Simulation summary

formula; system; functional; shortest Cl_ads–W_surf bond distance [angstrom]; shortest F_ads–W_surf bond distance [angstrom]
ClF₃ on W(110) precovered with 0.5 ML O in threefold hollow sites, (2×1) cell; coverage 0.88 per nm², reacted: split into Cl (on W) and 3 × F (on W), 3 Cl-F bonds opened; r²SCAN+rVV10; 2.47; 2.06